In2TiF6 in #164 by r2SCAN+U (remark: elastically unstable) => elastic constant (C11) 23.3 GPa, elastic constant (C12) 33.9 GPa, elastic constant (C13) 15.0 GPa, elastic constant (C33) 38.2 GPa, elastic constant (C44) 13.6 GPa, elastic constant (C14) -0.1 GPa
HfTi4Rh5 in P4/mmm by r²SCAN => interband ε2 (0.5 eV) 86, interband ε2 (0.75 eV) 43, interband ε2 (1 eV) 23, interband ε2 (1.25 eV) 20, interband ε2 (1.5 eV) 19, interband ε2 (2 eV) 15